Calculated properties

At the optB88-vdW on rev-vdW-DF2 geometries level, an ordered monolayer of the phosphonic acid C8H19O3P (R-PO(OH)2 → RPO3H* + H*, R = octyl, H* on a surface anion) on pristine m-ZrO2(001) (3.73 molecules per square nanometre, with 1 in the computational cell) (remark: this kind of calculation missed its lab check; such changes were mostly too negative; the surface may rebuild to a lower form) shows a work function change upon coating (vacuum level shift, no band bending) of -1.14 eV.
According to r2SCAN meta-GGA, an O atom (bonded to 3 In and 1 Zn; 3.90 Å from the defect) at interstitial H (charge -1; as H on metal; nearest metals In at 1.8 Å, In at 2.3 Å, In at 2.5 Å, In at 3.1 Å and In at 3.1 Å) in amorphous In-Zn oxide (In:Zn = 5:1) (remark: not checked against measurements; a learned potential made the glass; usually not the lowest form at this charge; includes a lasting rearrangement of the glass; without the cell's charged background, about 0.2 eV higher per unit of positive charge; with the core hole its sign may differ) has an initial-state O 1s core-level binding energy shift relative to the O average in the defect-free film of 0.27 eV and an initial-state O 1s core-level binding energy shift relative to the same atom in the defect-free structure of -0.04 eV.
At the DD-RSH-CAM level, interstitial gold in c-BP (remark: a lower state may be missing; a charge may not be stable; this method missed its lab check on levels) shows a ZPL for capture of a valence-band hole (initial charge state 0) of 1.42 eV, a reorganization energy for hole capture by the q = 0 defect of 0.35 eV, a ⟨ħω⟩ (h⁺ capture, initial q = 0) of 30 meV, a lower bound on the Huang–Rhys factor S for hole capture in charge state 0 of 11.7, a classical hole capture barrier (q = 0) of 0.81 eV and a PL band maximum ħω_max for radiative capture of a VBM hole in charge state 0 of 1.07 eV.
According to HISS + one-dimensional multiphonon theory with HSE06 coupling, a complex of boron at the carbon position and a vacant silicon site in 4H-SiC (at the h site of Si and the k site of C, spin moment 2 μB in charge state -1 and 1 μB in charge state -2) (remark: the same atoms are lower as another defect; from an extrapolated curve; such values missed their lab check badly, and real capture can be far faster) has a direct multiphonon electron capture cross-section at room temperature, charge state -1 of 1.2e-18 cm².
According to r²SCAN+rVV10, one H2 molecule in Sc2O3 with an amorphous structure (most stable site in a single supercell, center 2.11 Å from the nearest unperturbed host atom, shortest guest–host distance d(H–O) = 2.06 Å) (remark: not checked against measurements; a learned potential made the glass; bonds of the glass change; for the intact gas, which may also react with the glass) has an incorporation energy E_inc (free-gas reference, negative means bound) of 0.14 eV and a zero-point energy correction to the solution energy of 0.14 eV.
According to r2SCAN meta-GGA, Ga_As defect close to the pseudomorphic In0.5Ga0.5As-on-InP(001) interface (9.6 Å into the In0.5Ga0.5As from interface 2, at a site bonded to 2 Ga + 2 In, Fermi level at the VBM of In0.5Ga0.5As, against α-Ga and grey As) (remark: one site in one model; not checked against measurements) has a formation energy of the 0 charge state of 2.06 eV, a formation energy of the -1 charge state of 2.30 eV and a formation energy of the -2 charge state of 2.87 eV.
At the RPBE//rev-vdW-DF2 level, the dissociation of adsorbed AlCl3 into adsorbed AlCl2 and Cl on the F-covered, Al-terminated RuAl(100) surface (13.0 F nm⁻²) (slab cell with a surface area of 1.07 nm²) (remark: the surface itself rearranges; the layer rearranges into a higher form than its reference, and a lower one may exist; the barrier may be too high, as the path starts above the reactants' lowest state; the saddle has no imaginary mode on a rigid slab) shows an activation barrier relative to the adsorbed reactant of 0.62 eV.
According to r2SCAN meta-GGA, a Zn atom (bonded to 4 O; 3.47 Å from the defect) (the higher in coupling of 2 such) at an O vacancy (charge 0; the missing O was bonded to 2 Ga and 2 Zn; nearest metals Ga at 1.5 Å, Ga at 1.6 Å, Zn at 2.5 Å, Zn at 2.8 Å and Zn at 3.3 Å) in In-Ga-Zn oxide (amorphous, 1:1:4 metal atomic ratio) (remark: such values missed their lab check; a learned potential made the glass; includes a lasting rearrangement of the glass) has a zinc-67 quadrupolar coupling C_Q of 12.1 MHz and a η_Q of 0.60.
According to optB86b-vdW on r²SCAN geometries, Sb migration by the interstitial mechanism in MoSi2 [I4/mmm] (remark: not checked against measurements) has an in-plane migration barrier, (001) plane of 2.75 eV and an upper bound on the barrier to 3D long-range migration, E_m of 3.82 eV.
At the r²SCAN+rVV10 level, a surface Hf atom (bonded to 4 O and 2 F, and to O of the adsorbate; 1.1 Å below the adsorbate-free surface's top heavy atom) beside intact adsorbed N2O on fluorinated (001) surface of monoclinic HfO2 with a bridging F coverage of 7.6 nm⁻² (surface coverage 0.95 nm⁻²) (remark: one of several forms of this termination; the surface is metastable, as it has a lower form) shows a minimum Hf–O bond length of 1.93 angstrom, a d_max(Hf–O) of 2.20 angstrom, a minimum Hf–F bond length of 2.10 angstrom, a d_max(Hf–F) of 2.16 angstrom and a surface–adsorbate Hf–O bond length of 2.46 angstrom.
According to r²SCAN+rVV10, a 1T-PtSe2-monolayer-supported Pt2 cluster (unreacted with the surface) (remark: this method missed its lab check; rests on an intact structure that is metastable against reacting with the surface) has a relative energy of the upright or heaped isomer with respect to the flat-lying isomer of 1.04 eV.
At the HSE06 on r²SCAN geometries level, an O atom (bonded to 3 Ga; 3.03 Å from the defect) at an O vacancy holding one H (charge +1; as H on metal; the missing O was bonded to 1 In and 2 Ga; nearest metals Ga at 1.9 Å, Ga at 2.1 Å, In at 2.2 Å, Ga at 3.6 Å and Ga at 3.6 Å) in amorphous indium-gallium oxide (1:5 In:Ga) (remark: such values missed their lab check; a learned potential made the glass; the sign means little, as η is near 1) shows a ¹⁷O quadrupole coupling constant (C_Q) of -4.67 MHz.